DFT results

Calculations on the reaction RuCl(CO)2* → Ru(CO)2* + Cl* on Al/Ru-terminated RuAl(110) with RPBE//rev-vdW-DF2 yield a reaction barrier measured from the adsorbed reactant of 0.48 eV.

With r²SCAN+rVV10, we obtain for the etch reaction AgCl(s) + HI(g) → AgI(g) + HCl(g) of solid AgCl (space group Fm-3m) an overall reaction energy per removed atom of 1.89 eV.

Calculations on a nearest-neighbor W_Hf–Hᵢ pair in monoclinic HfO₂ (net spin 2 μB at charge -1 and 1 μB at charge -2, in a metastable form at charge -1) with DFT-r2SCAN (remark: from an extrapolated curve; such barriers missed their lab check, and real ones can be far lower) yield a Marcus barrier height for electron trapping at the defect with charge -1 of 0.15 eV.

Calculations on the bimolecular gas-phase insertion step SiCl₂ + Ta(CH₃)₃Cl₂ → Ta(SiCl₃)(CH₃)₃Cl with collision-limit rate theory on ωB97M-V//ωB97X-D3(BJ) (remark: this method missed its lab check on rates; no saddle was found, and the real rate may be far lower; may be far slower at low pressure) yield an upper bound on log10(k∞/cm³ molecule⁻¹ s⁻¹) at 100 °C of -9.6, an upper bound on log10(k∞/cm³ molecule⁻¹ s⁻¹) at 200 °C of -9.5, an upper bound on log10(k∞/cm³ molecule⁻¹ s⁻¹) at 300 °C of -9.5 and an upper bound on log10(k∞/cm³ molecule⁻¹ s⁻¹) at 400 °C of -9.7.

With r²SCAN molecular dynamics, we obtain for the recoil ejection of O from the surface of O/Al(111) at a coverage of 10.9 atoms/nm² (kick along the outward normal to the O atom, which has 3 O-Al bonds to the surface and lies 0.02 Å below the highest atom, 0.83 nm² cell at 0 K) (remark: this method missed its lab check on differences between elements' cohesive energies; from the kinematics of one elastic head-on hit from behind, so not a sputtering threshold) a binary-collision lower limit on the He ion energy needed for the threshold recoil of 16.6 eV, a binary-collision lower limit on the Ne ion energy needed for the threshold recoil of 10.7 eV, a binary-collision lower limit on the Ar ion energy needed for the threshold recoil of 13.0 eV, a binary-collision lower limit on the Kr ion energy needed for the threshold recoil of 19.7 eV, a binary-collision lower limit on the Xe ion energy needed for the threshold recoil of 27.4 eV and a critical electron-beam energy for recoil ejection of 72.2 keV.

With HSE06//r²SCAN+rVV10, we obtain for the reaction H2O(g) → O(surface) + H2(g) on O-adsorbed InP(110) (θ = 4.1 O/nm², initially adsorbate-free surface) (1.47 nm² cell) (remark: r2SCAN+rVV10 missed its lab check on metals; a rebuilt layer, which a real surface needn't reach) an integral reaction energy at this coverage, averaged from zero coverage of -0.28 eV.

With DFT-PBEsol, we obtain for the band of the antisymmetric C-H stretch of CH3 bonded to Al and Rh (2 modes per cell) at the reacting site before the step Cl* + AlMe2* → AlMe2Cl (earlier: AlMe2Cl monomer dissociates at its bond to Cl) on bare Rh(111) surface (1.0 nm² cell) (remark: such values missed their lab check in r2SCAN+rVV10) an intensity-weighted harmonic frequency ΣI_iω_i/ΣI_i of 2929 cm-1.

With DFT-HSE06, we obtain for Ga on Al's site next to a vacancy of N in wurtzite AlN (space group P63mc) (charge +2, spin 1/2, about Cs symmetry, nucleus: Al with 4 N at 1.87 to 1.92 Å, 6.35 Å from the atom with the most spin, mean of 2 alike) (remark: the sign means little, as η is near 1) a ²⁷Al quadrupolar coupling constant of 3.30 MHz and a quadrupole asymmetry parameter of 0.98.

With r²SCAN+rVV10, we obtain for the reaction GeCl2(g) + Cl* → GeCl3* (insertion in a surface bond) at a surface Ge atom on Ge(111) surface with Cl termination (1.25 nm² cell) a TS distance between the two Ge atoms that become bonded of 2.75 Å, a transition-state interatomic distance of the Ge–Cl bond made in the reaction of 2.37 Å, a TS bond length of the Ge–Cl bond that is cleaved of 2.55 Å and a lower bound on the imaginary vibrational wavenumber of the transition state of 118 cm-1.

With PBEsol ΔSCF on r²SCAN geometries, we obtain for a nearest-neighbor F_O–La_Zr pair in zircon (ZrSiO₄) (charge 0, atom: O with 1 Si at 1.60 Å, 1 Zr at 2.17 Å and 1 La at 2.31 Å, 2.3 Å from the defect) (remark: such values missed their lab check) an O 1s core-level shift relative to the perfect crystal of -0.36 eV.

Calculations on an O atom (of a hydroxyl; neighbours Ga at 1.97 Å (which has 5 O), In at 2.15 Å (6 O), Zn at 2.21 Å (5 O); H at 0.997 Å; 1.0 Å from the defect) at interstitial H (charge +1; as a hydroxyl; nearest metals Zn at 2.5 Å, Ga at 2.6 Å, In at 2.6 Å, Ga at 2.8 Å and Ga at 2.8 Å) in amorphous indium gallium zinc oxide with an atomic ratio of In:Ga:Zn = 1:4:1 (1 eV broadening, energy scale calibrated to ZnO's measured peak) with r²SCAN with half a core hole (remark: such values missed their lab check; a learned potential made the glass; includes a lasting rearrangement of the glass) yield an O K-edge XANES onset energy at σ = 0.25 Mb of 533.54 eV, a centroid energy of the O K-edge absorption spectrum between 528 and 548 eV of 540.42 eV, an energy position of peak 1 of 2 in the O K-edge X-ray absorption near-edge structure of 534.5 eV and an O K-edge photoabsorption peak location (no. 2 of 2) of 539.8 eV.

Calculations on an O atom (bonded to 1 In and 3 Zn at 1.89 to 2.14 Å) in amorphous In-Zn mixed oxide with a molar In-to-Zn ratio of 1:1 (defect-free, quenched sample 7) with r²SCAN with semicore states (remark: such values missed their lab check; a learned potential made the glass) yield a ¹⁷O quadrupole coupling constant (C_Q) of -2.37 MHz.

Calculations on gas-phase ligand exchange between W(CH₃)₃Cl₃ and Al(CH₃)₃ to form W(CH₃)₄Cl₂ and Al(CH₃)₂Cl with transition-state theory with Eckart tunneling on ωB97M-V//ωB97X-D3(BJ) (remark: not checked against measurements; overstated, as the saddle lies below the reactants) yield a log10 k_HPL at 100 °C (k in cm³/molecule/s) of -12.2, a log10 k_HPL at 200 °C (k in cm³/molecule/s) of -13.0, a log10 k_HPL at 300 °C (k in cm³/molecule/s) of -13.5 and a log10 k_HPL at 400 °C (k in cm³/molecule/s) of -13.8.

Calculations on the dissociation of adsorbed HCOOH into adsorbed CHOH and O on the Ir(111) surface precovered with 1.9 MeCp ligands per nm² (1.61 nm² cell) with optB88-vdW//rev-vdW-DF2 (remark: the same calculation in rev-vdW-DF2 missed its lab check on clean surfaces' barriers) yield a reaction barrier measured from the adsorbed reactant of 0.74 eV and an Ea,rev (from separately adsorbed products) of 0.58 eV.

With rev-vdW-DF2, we obtain for the reaction MoCl5* → MoCl4* + Cl* on Mo/Si-terminated tetragonal MoSi2(110) (remark: this method puts whole depositions too far uphill) a reaction energy E_rxn, non-interacting separate adsorbates of -0.53 eV.

Calculations on a free-standing (110) slab, 2.27 nm thick, of RuSi (space group Pm-3m) (11 atomic layers) with DFT-r2SCAN (remark: this method missed its lab check on elements' work functions) yield a work function of 4.98 eV.